crystal & space group & method & result \\
\hline
C9H10N2O5 & P-1 & r2SCAN+rVV10 & hole mass along an axis tilted 3° from [11−1] 2.8 m_e; effective mass of holes at 25° to the bc-plane normal 4.9 m_e; hole mass along an axis tilted 18° from [111] 22 m_e \\
K(UO2)2(C2O4)2(OH)·2H2O & P21/m & r2SCAN+U & hole mass along an axis tilted 4° from [10−1] 1.4 m_e; m_h* along b 6.5 m_e; effective mass of holes at 25° to the bc-plane normal 28 m_e \\
Na2BaSnS4 & I-42m & r2SCAN+rVV10 & basal-plane hole effective mass 1.3 m_e; m_h* along c 2.0 m_e \\
trigonal ordered W0.75Mo0.25SeS & P3m1 & r2SCAN+rVV10 & basal-plane hole effective mass 0.67 m_e; m_h* along c 2.4 m_e \\
monoclinic SrMnInCl5 & C2/c & r2SCAN+U+rVV10 & m_h* along [101] 3.9 m_e; m_h* along b 5.4 m_e; hole mass along an axis tilted 4° from [10−1] 17 m_e \\
AgCrTiSe4 & Ima2 & r²SCAN & m_h* along c 0.29 m_e; m_h* along b 0.66 m_e; a-axis hole mass m_h,a 0.88 m_e \\
monoclinic CsKMoO4 & P2_1/m & r²SCAN & m_h* along b 9.0 m_e \\
CsK2BP2 & C2/c & r2SCAN+rVV10 & hole effective mass m_h* at 12° from [100] 0.81 m_e; m_h* along b 2.0 m_e; valence-band hole effective mass at an angle of 12° to the reciprocal axis c* 2.8 m_e \\
orthorhombic RaGdCuSe3 & Cmcm & r2SCAN+rVV10 & a-axis hole mass m_h,a 0.44 m_e; m_h* along c 1.3 m_e; m_h* along b 1.8 m_e \\
triclinic Pr2RhNpO8 & P-1 & r²SCAN & effective hole mass at 12 degrees from the direction perpendicular to the a–c plane 2.5 m_e; hole mass along an axis tilted 17° from [101] 6.5 m_e; hole mass along an axis tilted 11° from [10−1] 20 m_e \\
trigonal NaSbTeO6 & P-31c & r²SCAN & basal-plane hole effective mass 8.1 m_e; m_h* along c 3.4 m_e \\
monoclinic SbSe2 & C2/m & r2SCAN+rVV10 & m_h* along b 0.27 m_e; valence-band hole effective mass at an angle of 7° to the reciprocal axis c* 0.47 m_e; hole effective mass m_h* at 7° from [100] 2.0 m_e \\
orthorhombic Li2HgAlF8 & Cmmm & r²SCAN & a-axis hole mass m_h,a 0.54 m_e; m_h* along c 8.7 m_e; m_h* along b 22 m_e \\
orthorhombic ordered Rb0.25Na0.5Li0.25F & Cmcm & r²SCAN & a-axis hole mass m_h,a 6.7 m_e; m_h* along c 25 m_e; m_h* along b 48 m_e \\
monoclinic Na2Cu(SO4)2·2H2O & P2_1/c & r²SCAN & m_h* along c 3.7 m_e; effective mass of holes normal to the (100) plane 27 m_e \\
monoclinic Na7BiO6 & C2/m & r²SCAN & m_h* along b 3.6 m_e; valence-band hole effective mass at an angle of 10° to the reciprocal axis c* 6.3 m_e; hole effective mass m_h* at 10° from [100] 18 m_e \\
rhombohedral Ba3CeMgS6 & R-3c & r2SCAN+rVV10 & basal-plane hole effective mass 2.0 m_e; m_h* along c 1.8 m_e \\
Rb5NdO4 & Pmmn & r2SCAN+rVV10 & a-axis hole mass m_h,a 3.0 m_e; m_h* along c 4.2 m_e; m_h* along b 4.2 m_e \\
Rb2TiBr5 & Pmmm & r2SCAN+U+rVV10 & a-axis hole mass m_h,a 7.2 m_e; m_h* along c 20 m_e \\
AgFeO2 & C2/c & r2SCAN+U & valence-band hole effective mass at an angle of 9° to the reciprocal axis c* 0.97 m_e; hole effective mass m_h* at 9° from [100] 4.2 m_e; m_h* along b 4.3 m_e \\
monoclinic sodium orthothioborate (Na3BS3) & C2/c & r²SCAN & m_h* along b 1.3 m_e; hole effective mass m_h* at 7° from [100] 2.0 m_e; valence-band hole effective mass at an angle of 7° to the reciprocal axis c* 20 m_e \\
hexagonal tribromoborane (BBr3) & P6_3/m & r2SCAN+rVV10 & basal-plane hole effective mass 1.9 m_e \\
Cs3SbS4 & Pnma & r2SCAN+rVV10 & a-axis hole mass m_h,a 7.2 m_e; m_h* along b 10 m_e; m_h* along c 27 m_e \\
rhombohedral ordered LiHg0.5Zn0.5F3 & R3 & r²SCAN & basal-plane hole effective mass 6.3 m_e; m_h* along c 4.9 m_e \\